HSE06 gives Sb_{N} in beta-Si3N4 [P63/m, No. 176] (charge state -1, total spin 1/2, N site with CN = 3 (avg. N–Si 1.74 Å), point group ≈ Cs) (remark: this charge is never the stable one) a net spin on all the N atoms of 0.37 electrons, a net spin on all the Sb atoms of 0.01 electrons and a net spin on all the Si atoms of 0.62 electrons.